First-principles data

Compound, System, Theory, Remark, Calculated band gap (at the transition state) [eV]
polar orthorhombic (Pca21) Hf₀.₇₅Zr₀.₂₅O₂ with Gd on 6.25% of the cation sites and compensating vacancies on 1.56% of the O sites, "stress-free, one quasi-random Hf23Zr7Gd2O63 cell, uniform polarization reversal through the tetragonal structure", HSE06 on r2SCAN+rVV10 geometries, the tetragonal structure is distorted; 4f levels left out, 5.5